We ran r2SCAN on Fe6CoRhPt (P-3m1) and found that its bulk modulus B0 is 199 GPa.